Simulation summary

[r²SCAN, from the Fermi surface] KPd₂Pb (No. 194): ⟨ω_p⟩ = 4.36 eV
[r2SCAN] Sc₂AsS (No. 141): net spin moment = 0.00 μ_B/atom
[r²SCAN+U] Fe₃CrV₄O₁₆ (No. 10): frequency of the lowest Γ-point optical mode = 101 cm⁻¹
[DD-r²SCANH with spin-orbit coupling] ordered Mg₀.₂₅Hg₀.₂₅Zn₀.₅S (No. 121): excess of the smallest direct bandgap over the fundamental bandgap at the DD-r2SCANH level = 0.00 eV
[r2SCAN] Li₂BeSiS₄(301) surface (No. 82): surface energy = 0.61 J/m²
[r²SCAN+rVV10] KDyCdTe₃ (No. 63): volume = 33.6 Å3/atom
[r2SCAN] Ca₃TaN₃ (No. 63): shear modulus G = 49 GPa, Young's modulus = 124 GPa
[r²SCAN+rVV10] Sc₂OsPd(110) surface (No. 225): WF = 4.08 eV